Computed values

HSE06 gives the (10-10) surface of YRh4Ga2Al (space group R-3m) (3.7 Å film) a computed band gap E_g of 0.00 eV.